Calculated properties

Si0.5Ge0.5(100)-(2×1), with one H on each dimer atom, full inhibitor layer of (dimethylamino)trimethylsilane (bound by SiMe3(NMe2) + H* → SiC3H9* + C2H7N), 1.22 nm² cell, 2.4 molecules per nm² by r2SCAN+rVV10 (remark: this layer may not form) → average silicon–germanium distance for the bonds that attach the adsorbate to the surface 2.40 angstrom, mean Bader charge of the largest adsorbed fragment of a molecule 0.28 e, change in the surface-normal dipole moment per cell compared with the uninhibited surface, positive if its positive end is on the vacuum side 0.51 e Å